B in place of one Si atom 5.3 Å below the Si-terminated ZrSi2(021) surface, axes c < a < b
functional: rev-vdW-DF2
B height above the topmost atoms of the clean surface: -5.30 angstrom
Δr(B) relative to the lattice site: 0.01 angstrom
shortest B–Si distance: 2.38 angstrom
shortest B–Zr distance: 2.74 angstrom
B Bader charge: -0.84 e
maximum host-atom displacement: 0.23 angstrom

B in place of one Ti atom in the top plane of the Si/Ti-terminated C54-TiSi2(131) surface, axis convention a < b < c, B relaxes away from the substitutional site
functional: rev-vdW-DF2
remark: metastable, as the impurity lies lower away from the site
B height above the topmost atoms of the clean surface: -0.93 angstrom
Δr(B) relative to the lattice site: 1.09 angstrom
shortest B–Si distance: 2.03 angstrom
shortest B–Ti distance: 2.36 angstrom
B Bader charge: -1.06 e
maximum host-atom displacement: 0.30 angstrom

B in place of one Ni atom 0.3 Å below the Ni/Si-terminated NiSi(111) surface, axes b < a < c
functional: rev-vdW-DF2
B height above the topmost atoms of the clean surface: -0.52 angstrom
Δr(B) relative to the lattice site: 0.43 angstrom
shortest B–Si distance: 2.07 angstrom
shortest B–Ni distance: 2.27 angstrom
B Bader charge: -1.20 e
maximum host-atom displacement: 0.55 angstrom

B_Mo in MoSi2(110) (tetragonal, Mo/Si termination, site depth 4.6 Å), optimized geometry has B off its nominal site
functional: rev-vdW-DF2
remark: metastable, as the impurity lies lower away from the site
B height above the topmost atoms of the clean surface: -3.80 angstrom
Δr(B) relative to the lattice site: 1.31 angstrom
shortest B–Si distance: 2.01 angstrom
shortest B–Mo distance: 2.25 angstrom
B Bader charge: -1.29 e
maximum host-atom displacement: 0.26 angstrom

single boron atom substituted into the rhodium lattice 5.2 Å beneath the (110) face, optimized geometry has B off its nominal site
functional: rev-vdW-DF2
B height above the topmost atoms of the clean surface: -4.52 angstrom
Δr(B) relative to the lattice site: 1.03 angstrom
shortest B–Rh distance: 2.08 angstrom
B Bader charge: 0.29 e
maximum host-atom displacement: 0.07 angstrom

TS geometry for migration of atomic boron into Cu(111), 2.0 B/nm², most stable surface site ↔ most stable subsurface site within the top 2.15 Å
functional: rev-vdW-DF2
B height above the topmost atoms of the clean surface: 0.97 angstrom
shortest B–Cu distance: 1.85 angstrom
B Bader charge: 0.00 e